{"formula": "W5Ni", "sg": "Cmmm", "xc": "DFT (PBEsol)", "θD from the mean sound velocity [K]": 326.4}
{"formula": "NiCu2", "sg": "Cmcm, orthorhombic", "xc": "DFT (r2SCAN)", "θD from the mean sound velocity [K]": 411.9}